Calculated properties

Q: What does DFT (r2SCAN) give for an O atom (bonded to 2 In and 1 Ga; 2.93 Å from the defect) at interstitial H (charge -1; as H on metal; nearest metals Zn at 1.7 Å, In at 1.9 Å, In at 3.4 Å, Zn at 3.5 Å and Ga at 3.5 Å) in amorphous InGaZnO4 of low density (4.75 g/cm³) (remark: not checked against measurements; a learned potential made the glass; usually not the lowest form at this charge; includes a lasting rearrangement of the glass; without the cell's charged background, about 0.2 eV higher per unit of positive charge; with the core hole its sign may differ)?
A: The initial-state O 1s binding-energy shift (relative to its element's mean in the defect-free film) is -0.19 eV and the initial-state O 1s binding-energy shift (relative to the same atom without the defect) is -0.30 eV.